Simulation summary

According to GGA-PBEsol, trigonal Yb₂O₂S (P-3m1, No. 164) (external pressure of 3 GPa) (remark: doubtful) has a mean electron effective mass of 0.63 electron masses.

According to GGA-PBEsol, Li4LuSc3Te8 (C2/m) has a mean electron effective mass of 0.33 electron masses.

According to r²SCAN, γ-MgH₂ (Pbcn, No. 60) (+1.6% [010] uniaxial strain) has a mean electron effective mass of 0.53 electron masses.

According to GGA-PBEsol, rhombohedral H₄SnNCl₃ (R3, No. 146) has a mean electron effective mass of 0.48 electron masses.

At the r²SCAN level, α-UCdO₄ (remark: doubtful: the result may have an error that comes from the set-up or the analysis) shows a mean electron effective mass of 3.55 electron masses.

At the TASK level, orthorhombic Al₂S₃ (Imm2, No. 44) shows a mean electron effective mass of 0.42 electron masses.

At the GGA-PBEsol level, triclinic SrCaMoO₅ (P1, No. 1) shows a mean electron effective mass of 3.89 electron masses.

According to r²SCAN, Al7NP6 (R3m) (on the lattice of Ga7NP6) has a mean electron effective mass of 0.35 electron masses.

At the r2SCAN+rVV10 level, orthorhombic K₂CdSiTe₄ (Fmm2, No. 42) (+2.25% (010) biaxial strain) (remark: doubtful) shows a mean electron effective mass of 0.61 electron masses.

According to r2SCAN+rVV10, C4H4AlI3N2 (P-1) (on the lattice of C4H4GaI3N2) (remark: doubtful) has a mean electron effective mass of 4.57 electron masses.

At the r²SCAN level, orthorhombic CaFeOS (Cmc2₁, No. 36) (remark: doubtful) shows a mean electron effective mass of 3.05 electron masses.

At the rSCAN level, rhombohedral Li₂MgC₂O₆ (R-3, No. 148) shows a mean electron effective mass of 1.82 electron masses.